Pd2NiSi6 (P-3m1) was studied in GGA-PBE, where its volume equals 15 Å³/atom.